DFT results

a-HfO2 (6.7 OH/nm²), reaction O-H* + GaMe3 → O-GaMe2* + CH4 (GaMe3 = trimethylgallium) at a full inhibitor layer of butanethiol (bound by BuSH + OH* → C4H9S* + H2O; 3.3 per nm²), 1.19 nm² periodic slab, gas held at 10 Pa by transition-state theory on r2SCAN+rVV10 (remark: not checked against measurements; one patch of a glass that a learned potential made; with estimated vibrations) -> common logarithm of the net per-site reaction rate in s⁻¹ at 150 °C, competition from other reactions ignored -3.7, common logarithm of the net per-site reaction rate in s⁻¹ at 250 °C, competition from other reactions ignored -3.5, common logarithm of the net per-site reaction rate in s⁻¹ at 350 °C, competition from other reactions ignored -3.4
clean TiN(100), MoCl5 adsorbed on a full inhibitor layer of methanesulfonic acid (bound by MeSO3H → CH3SO3* + ½ H2; 5.6 per nm²), 1.78 nm² of surface per supercell by r2SCAN+rVV10 (remark: not checked against measurements; the adsorbed precursor is ionized, so this holds only at about one per cell) -> non-dissociative adsorption energy (negative if bound) -1.07 eV
a-SiO2 (4.1 OH/nm²), reaction O-H* + Mn(iPr-amd)2 → O-Mn(iPr-amd)* + HiPr-amd (Mn(iPr-amd)2 = bis(N,N'-diisopropylacetamidinato)manganese) at a full inhibitor layer of (dimethylamino)trimethylsilane (bound by SiMe3(NMe2) + H* → SiC3H9* + C2H7N; 2.8 per nm²), 1.45 nm² periodic slab, gas held at 10 Pa by transition-state theory on ωB97M-V//r2SCAN+rVV10 (remark: not checked against measurements; a higher saddle may lie on the way; one patch of a glass that a learned potential made; the slab has a lower form; with estimated vibrations) -> Arrhenius activation energy of the reaction from the adsorbed state at 250 °C 2.78 eV, common logarithm of the forward reaction rate coefficient (per second, from the adsorbed state) at 250 °C -17.5, log10 of the rate constant of the reverse reaction in s⁻¹ at 250 °C 0.0, base-10 logarithm of the reactive sticking coefficient, 250 °C -28.2